Calculated properties

1. Ge1 Mg1 O3 (C2/m, monoclinic), In-on-Ge substitution, dopant: In, 25%: r²SCAN total magnetic moment per cell 1 μ_B, maximum atom-resolved spin moment 0.478 μ_B
2. Mo2 Se3 Te1 (P3m1, trigonal), Al-on-Mo substitution (next to 6 Se), 1 out of 8: PBE+D3(BJ) (remark: doubtful) total magnetic moment per cell 0.476 μ_B, maximum atom-resolved spin moment 0.088 μ_B
3. B1 In1 N2 (P-4m2, tetragonal), Cd-on-In substitution, 1 out of 8: GGA-PBE (remark: doubtful: the moment doesn't fit the electron count, so bands are partly filled on this k-mesh) total magnetic moment per cell 0.810 μ_B, maximum atom-resolved spin moment 0.100 μ_B
4. hafnium titanium oxide (HfTi3O8) (Cm, monoclinic), Nb-on-Ti substitution (11-fold site), dopant: Nb, 16.7%: r²SCAN (remark: doubtful) total magnetic moment per cell 1 μ_B, maximum atom-resolved spin moment 0.306 μ_B
5. Ge1 O6 Si2 (C2, monoclinic), N-on-O substitution (site 1 of 3), dopant: N, 2.78%: DFT-LDA total magnetic moment per cell 1 μ_B, maximum atom-resolved spin moment 0.302 μ_B
6. Mg1 O3 Si1 (Imm2, orthorhombic), B-on-Si substitution (site 1 of 2), 1 out of 6: GGA-PBE total magnetic moment per cell 1 μ_B, maximum atom-resolved spin moment 0.126 μ_B
7. Na4 O8 S1 Se1 (F222, orthorhombic), neutral Na interstitial, 28-atom supercell: MS2 total magnetic moment per cell 1 μ_B, maximum atom-resolved spin moment 0.289 μ_B
8. cadmium mercury telluride (CdHgTe2) (P-4m2, tetragonal), Au-on-Hg substitution, 1 out of 8: B3LYP (remark: doubtful: the k-mesh, or the interpolation on it, may be too coarse) total magnetic moment per cell 3 μ_B, maximum atom-resolved spin moment 0.197 μ_B